First-principles data

| Crystal | Space group | Case | Method | Remark | Result |
|---|---|---|---|---|---|
| HgZn3Te4 | Pmn21 | Hg vacancy | r2SCAN+rVV10 with HSE06 band edges | further charges may be stable | transition level above valence band (0/-1) 0.12 eV; transition level below conduction band (0/-1) 1.52 eV; transition level above valence band (-1/-2) 0.21 eV; transition level below conduction band (-1/-2) 1.43 eV |
| α-quartz SiO₂ | - | C_{Si}-Mg_{Si} | DFT-r2SCAN | C_Si–Mg_Si can rearrange into a lower defect | transition level above valence band (0/-1) 1.63 eV; transition level above valence band (-1/-2) 2.49 eV |
| ordered Ga₁.₅Al₀.₅O₃(011) surface | P1̄ | Ga-terminated, with O beneath, from the bulk band edges | DFT-HSE06 | - | electron affinity 4.42 eV |
| orthorhombic inverse perovskite Ca₃SiO | Pnma | point defect Tm_{Ca}, site 4c at -0.0 0.25 0.04, in the growth that favours it most | r2SCAN with HSE06 band edges | further charges may be stable | formation energy with Fermi level at valence band top (charge +1) -0.12 eV; formation energy with Fermi level at valence band top (charge 0) 0.49 eV |
| Pd₃NiSi₄(012) surface | P2₁/m | terminated by 4 Si, with NiPd₃ beneath | DFT-r2SCAN | - | work function 4.80 eV |
| Ga₄CdSb₄S(112̄0) surface | R3m | Ga4CdSb4S-terminated, with Ga4CdSb4S beneath | r2SCAN+rVV10 | - | outer atoms move out from slab middle (Ga) -0.47 Å; outer atoms move out from slab middle (Sb) 0.32 Å; outer atoms move out from slab middle (S) -0.17 Å; outer atoms move out from slab middle (Cd) -0.67 Å |
| LaYTe3 | Cmcm | La vacancy, in the growth that favours it most | r2SCAN+rVV10 with HSE06 band edges | further charges may be stable | formation energy with Fermi level at valence band top (charge +1) 2.90 eV; formation energy with Fermi level at valence band top (charge -1) 2.28 eV; formation energy with Fermi level at valence band top (charge -2) 2.52 eV; formation energy with Fermi level at valence band top (charge -3) 3.05 eV |
| zinc-blende InP | F-43m | O on P's site next to Se on P's site | DFT-HSE06 | shallow levels aren't counted | highest stable charge 2 e |
| Nb₂Ba₄O₉ | P6₃/m | point defect Oᵢ, in the growth that favours it most | r2SCAN with HSE06 band edges | further charges may be stable | formation energy with Fermi level in mid gap 0.37 eV |
| Cu₄KAs₂(011̄2) surface | R3̄m | K-terminated, with Cu beneath and, on the other side, Cu-terminated, with Cu and As beneath | DFT-r2SCAN | - | mean surface energy 0.83 J/m²; mean tensile surface stress averaged over directions 0.2 N/m |
| ZnO | - | Al_{Zn}-Sn_{Zn} | DFT-r2SCAN | - | lowest energy found relative to the nearest pair (charge +3, 4.56 Å apart) -0.16 eV |
| HgCs₂F₄ | I4/mmm | neutral point defect V_{Cs}, Cs-rich | DFT-r2SCAN | - | unrelaxed formation energy 5.88 eV; change of net moment 0.9 μB |
| PdRuNb₆(110) surface | Pm3̄ | terminated by a half-occupied layer of Nb, with 2 Nb and RuPd beneath | DFT-r2SCAN | - | outer atoms move out from slab middle (Nb) -0.28 Å |
| delafossite AlAgO₂(011̄2) surface | R3̄m | O-terminated, with AgAl beneath, from the bulk band edges | DFT-r2SCAN | - | ionization energy 5.63 eV |
| ordered Ga₀.₈₇₅Al₀.₁₂₅As(100) surface | F4̄3m | terminated by a half-occupied layer of Ga, with 4 As beneath, from the bulk band edges | DFT-HSE06 | - | electron affinity 3.56 eV |
| YAP (AlYO₃) | - | point defect Eu_{Y} | r2SCAN with HSE06 band edges | - | transition level above valence band (+1/0) 0.79 eV; transition level below conduction band (+1/0) 6.57 eV; transition level above valence band (0/-1) 4.04 eV; transition level below conduction band (0/-1) 3.32 eV |
| SnSr₂ | Pnma | point defect Y_{Sr}, site 4c at 0.15 0.25 0.57, in the growth that favours it most | r2SCAN with HSE06 band edges | - | formation energy with Fermi level at valence band top (charge +1) -0.26 eV; formation energy with Fermi level at valence band top (charge 0) 0.32 eV |
| pyrochlore Ta₂Ca₂O₇ | - | neutral point defect V_{O}, site 8a at 0.12 0.12 0.12, O-rich | DFT-r2SCAN | - | defect formation energy 6.20 eV |
| InCu₂BSe₄ | I4̄ | point defect Be_{B}, in the growth that favours it most | r2SCAN with HSE06 band edges | - | formation energy with Fermi level at valence band top (charge 0) 0.44 eV; formation energy with Fermi level at valence band top (charge -1) 0.54 eV |
| kyawthuite (BiSbO4) | C2/c | N on O's site, site 8f at 0.19 0.46 0.68 | DFT-HSE06 | - | transition level above valence band (+1/0) 1.23 eV; transition level below conduction band (+1/0) 3.07 eV; transition level above valence band (0/-1) 2.01 eV; transition level below conduction band (0/-1) 2.28 eV |
| Ga₄Ba₇Sb₉(100) surface | Pmmn | Ga-terminated, with 2 Sb beneath | r2SCAN+rVV10 | - | work function 3.79 eV |
| TlSbP2S6 | P21 | Sb vacancy, in the growth that favours it most | r2SCAN+rVV10 with HSE06 band edges | - | formation energy with Fermi level in mid gap 0.41 eV |
| Ga₄MgO₇(401̄) surface | C2/c | Ga4MgO7-terminated, with Ga4MgO7 beneath, from the bulk band edges | DFT-HSE06 | - | electron affinity 4.11 eV |
| Ga₂Rh₃La(112̄1) surface | P6/mmm | terminated by a half-occupied layer of Rh, with LaRh₂Ga₂ beneath | DFT-r2SCAN | - | surface energy 1.56 J/m2 |